Calculated properties

4-formula-unit SrTiO₃ perovskite supercell with 1 La substituted for Sr and 1 Al for Ti, (110) thin film with +2% in-plane biaxial strain, most stable arrangement tested, P1 phase, a ≤ b in pseudocubic notation
functional: LDA
remark: the same calculation in PBEsol on the r2SCAN+rVV10 structure missed its lab check; for one orientation of the dopants
aa component of the electronic dielectric tensor: 5.67
ε_∞ along b: 5.76
high-frequency dielectric constant along c: 5.71

InGaZnO₄ (amorphous, low density, 5.53 g/cm³), Zn atom (bonded to 5 O; 3.47 Å from the defect) at an O vacancy holding two H (charge +2; as one H on metal and a hydroxyl; the missing O was bonded to 2 In and 1 Zn; nearest metals In at 2.1 Å, In at 2.1 Å, Zn at 2.6 Å, Zn at 3.6 Å and Zn at 3.6 Å)
functional: HSE06 on r²SCAN geometries
remark: such values missed their lab check; a learned potential made the glass
⁶⁷Zn NQCC (C_Q): 14.8 MHz

a-InGaO (In:Ga = 3:1), Ga atom (with a share of the trapped electrons; neighbours O at 1.83, 1.88 and 2.03 Å; nearest metal In at 2.70 Å; 2.69 Å from the defect) at an O vacancy holding one H (charge -1; as H on metal; the missing O was bonded to 1 In and 2 Ga; nearest metals Ga at 1.8 Å, In at 2.0 Å, Ga at 2.7 Å, Ga at 3.0 Å and Ga at 3.5 Å)
functional: HSE06 on r²SCAN geometries
remark: such values missed their lab check; a learned potential made the glass; it may ionize in a larger cell; metals trap two of the electrons, and in HSE06 such forms are almost never as stable as charge +1
C_Q(⁷¹Ga): 23.3 MHz
electric field gradient asymmetry parameter: 0.42

clean RuAl(110), Cl atom (bonded to Al and 2 Ru of the surface; one of 2 alike) of reacted Cl2 (split into 2 × Cl (on Al and Ru)), adsorbed at a surface density of 1.00 × 10¹⁴ per cm²
functional: PBEsol ΔSCF on r²SCAN+rVV10 geometries
remark: not checked against measurements; other products may be lower
ΔE_B(Cl 2p3/2) vs. Cl bonded to Cl in Cl₂(g), Φ of the adsorbate-free surface added: -4.08 eV

a-InGaO (In:Ga = 1:1), Ga atom (bonded to 5 O at 1.88 to 2.16 Å), pristine, quenched model 2
functional: LAK on r²SCAN geometries
remark: such values missed their lab check; a learned potential made the glass
C_Q(⁷¹Ga): -9.8 MHz

Br in place of one Si atom 2.3 Å below the Mo/Si-terminated tetragonal MoSi2(110) surface
functional: BEEF-vdW on rescaled rev-vdW-DF2 geometries
remark: the same calculation in rev-vdW-DF2 missed its lab check on pure metals
substitution energy of Br for Si (Br referenced to gas-phase HBr minus ½ H₂, Si to solid Si): 4.15 eV
segregation energy E_seg with respect to the same type of site at a depth of 4.5 Å (negative if this site is favoured): -0.26 eV

amorphous In-Ga oxide (In:Ga = 1:2), Ga atom (bonded to 5 O at 1.83 to 2.12 Å), defect-free, quenched sample 1
functional: HSE06 on r²SCAN geometries
remark: such values missed their lab check; a learned potential made the glass
C_Q(⁷¹Ga): -12.2 MHz

Ti–Se pair (neutral atoms, isolated), energies in the center-of-mass system, collision at zero impact parameter, lowest state found
functional: scalar-relativistic MP2
remark: not checked against measurements; less sure, as one determinant describes the pair poorly
classical turning point at 100 eV: 1.027 Å